## P2Ru3W3 in Pm, monoclinic
PBEsol results
mean first-shell distance at the W site: 2.753 Å

## Sr5W5Si6 in Cm
PBEsol results
mean first-shell distance at the W site: 2.661 Å